{"compound": "orthorhombic MnIr3", "space_group": "Cmcm, orthorhombic", "system": "biaxial ε∥ = +2%, (001) plane", "method": "SCAN", "magnetic moment [μB/atom]": 0.00}
{"compound": "tetragonal MnFeGe4", "space_group": "I422, tetragonal", "method": "GGA-PBEsol", "magnetic moment [μB/atom]": 0.41}
{"compound": "orthorhombic GdCoAl4", "space_group": "Pmma, orthorhombic", "method": "PBE+U", "magnetic moment [μB/atom]": 1.19}
{"compound": "trigonal Cu2ZnSnO4", "space_group": "P-3m1, trigonal", "system": "biaxial ε∥ = -2.4%, (0001) plane", "method": "PBE+U", "remark": "doubtful: the smearing may have much effect on the result", "magnetic moment [μB/atom]": 0.00}
{"compound": "trigonal ordered ReS1.5Te0.5", "space_group": "P3m1, trigonal", "method": "rVV10", "magnetic moment [μB/atom]": 0.07}
{"compound": "tetragonal CdFeF4", "space_group": "I4/mcm, tetragonal", "method": "r²SCAN", "magnetic moment [μB/atom]": 0.00}
{"compound": "orthorhombic Mn2PtNi5", "space_group": "Pmmm, orthorhombic", "system": "-1% [100] uniaxial strain", "method": "WC", "magnetic moment [μB/atom]": 1.10}
{"compound": "murashkoite (FeP)", "system": "under biaxial strain of -3% in the (010) plane, other dimensions fixed", "method": "GGA-PBEsol", "magnetic moment [μB/atom]": 0.00}
{"compound": "KRbMn2F6", "space_group": "Fm-3m", "system": "+2.25% biaxial strain in the (001) plane, other dimensions held", "method": "GGA-PBE", "magnetic moment [μB/atom]": 0.00}
{"compound": "Ni", "system": "ferromagnetic (111) planes stacked antiferromagnetically", "method": "r²SCAN", "magnetic moment [μB/atom]": 0.00, "lab value": "Ni (fcc, Fm-3m): saturation moment per atom = 0.606 μB (0 K)"}
{"compound": "rhombohedral La2FeScO6", "space_group": "R-3, rhombohedral", "system": "+3% strain along the [0001] axis, no transverse cell relaxation", "method": "GGA-PBE", "remark": "doubtful: the cells may be in different spin or electronic states, so their differences needn't come from the stated change", "magnetic moment [μB/atom]": 0.25}
{"compound": "cubic Sr2ZrFeO6", "space_group": "Fm-3m, cubic", "method": "r²SCAN", "remark": "doubtful", "magnetic moment [μB/atom]": 0.20}
{"compound": "SrCaZrCrO6", "space_group": "Pmmm", "method": "GGA-PBEsol", "magnetic moment [μB/atom]": 0.20}
{"compound": "tetragonal Ni2SeO", "space_group": "P4/mmm, tetragonal", "method": "PW91", "magnetic moment [μB/atom]": 0.34}
{"compound": "orthorhombic AgFeO2", "space_group": "Cmcm, orthorhombic", "system": "+1% [100] uniaxial strain", "method": "GGA-PBE", "magnetic moment [μB/atom]": 0.00}
{"compound": "tetragonal MnFe2Co2Ni7", "space_group": "P-4m2, tetragonal", "method": "vdW-DF-cx", "magnetic moment [μB/atom]": 1.32}
{"compound": "cubic Ni2WSn", "space_group": "Fm-3m, cubic", "system": "at the lattice parameters of Ni2MnSn", "method": "PW91", "magnetic moment [μB/atom]": 0.00}
{"compound": "orthorhombic Cr3Fe3Sn2", "space_group": "Amm2, orthorhombic", "method": "GGA-PBE", "magnetic moment [μB/atom]": 0.86}
{"compound": "MnCoOS", "space_group": "Cm", "system": "+2% uniaxial strain along [010], other dimensions held", "method": "PBE+D2", "magnetic moment [μB/atom]": 0.00}
{"compound": "tetragonal Fe2CoNi", "space_group": "P4/mmm, tetragonal", "method": "DFT-LDA", "magnetic moment [μB/atom]": 1.72}
{"compound": "orthorhombic Mn3CuAs2", "space_group": "Pnma, orthorhombic", "method": "GGA-PBE", "magnetic moment [μB/atom]": 1.29}
{"compound": "VW2MoS8", "space_group": "P-6m2", "system": "on the lattice of NbW2MoS8", "method": "DFT-LDA", "magnetic moment [μB/atom]": 0.03}
{"compound": "Mn3CoSi4", "space_group": "R3", "system": "-2% uniaxial strain along [0001]", "method": "vdW-DF-cx", "magnetic moment [μB/atom]": 0.17}
{"compound": "tetragonal MnFeNi6", "space_group": "P4/mmm, tetragonal", "method": "vdW-DF", "magnetic moment [μB/atom]": 1.20}
{"compound": "orthorhombic MgCoO2", "space_group": "Ama2, orthorhombic", "method": "GGA-PBE", "magnetic moment [μB/atom]": 0.75}
{"compound": "HgMnTe2", "space_group": "P-4m2", "system": "-0.75% biaxial strain in the (001) plane", "method": "DFT-LDA", "magnetic moment [μB/atom]": 0.00}
{"compound": "VSe2", "system": "isolated sheet, strained +2.4% along both in-plane axes", "method": "GGA-PBE", "remark": "not the ground state; doubtful", "magnetic moment [μB/atom]": 0.28}
{"compound": "orthorhombic Mn2SnO5", "space_group": "Cmcm, orthorhombic", "method": "PBE+U", "magnetic moment [μB/atom]": 0.00}
{"compound": "monoclinic Li2MnFeO4", "space_group": "P2, monoclinic", "method": "GGA-PBEsol", "magnetic moment [μB/atom]": 0.00}
{"compound": "OsFe3B4", "space_group": "Pm", "system": "+2% biaxial strain in the (001) plane", "method": "GGA-PBE", "magnetic moment [μB/atom]": 0.56}
{"compound": "orthorhombic MnCoPtNi5", "space_group": "Pmmm, orthorhombic", "system": "under biaxial strain of -1.5% in the (001) plane, other dimensions fixed", "method": "GGA-PBE", "magnetic moment [μB/atom]": 1.02}
{"compound": "tetragonal SrCaRu2O6", "space_group": "I-42m, tetragonal", "system": "at a pressure of 12 GPa", "method": "DFT-LDA", "magnetic moment [μB/atom]": 0.17}